Computed values

Formula	Symmetry	Case	Functional	Result
BaAu2SiTe3Se	P1	-0.8% uniaxial strain parallel to [100]	HSE06	calculated min. direct gap 1.367 eV; E(ε) − E(0) 0.178 meV per atom; uniaxial stress σ (positive in tension) -0.210 GPa
LaAgPb	P63mc	-	r2SCAN	enthalpy of formation -0.63 eV per atom